Simulation summary

According to r2SCAN meta-GGA, O_i at the As-terminated core of the 90° Shockley partial in AsB (space group F-43m, no. 216) (Burgers vector 1/6⟨112⟩, line along ⟨110⟩, glide plane (111), core structure: glide set, with the double-period reconstruction, one defect per 13.5 Å of line) has a nearest-neighbour distance of O in the bulk, charge state 0 of 1.38 Å, a q_Löwdin(O), bulk, defect charge 0 of -0.59 e and a bulk defect relaxation volume (q = 0) of 12.5 Å³.